Calculated properties

PBE predicts that ordered AlW0.5Mo0.5 (space group C2/m) (+2% equibiaxial strain in (001)) has a density of states within about 0.2 eV of the Fermi level of 0.525 states/eV per atom and a mean Fermi velocity of 6.057 10⁵ m/s.
GFN1-xTB (tight binding) gives PbGe5C2 (space group P3m1) a density of states within about 0.2 eV of the Fermi level of 0.181 states/eV per atom.
revPBE+D3(BJ) predicts that Al5 Cu3 (space group Pm) (-3.6% biaxial strain in (001), no Poisson relaxation) has a density of states within about 0.2 eV of the Fermi level of 0.281 states/eV per atom.
PBE+D3(BJ) gives mercury(I) oxide (space group Pn-3m) (remark: doubtful) a density of states within about 0.2 eV of the Fermi level of 0.246 states/eV per atom.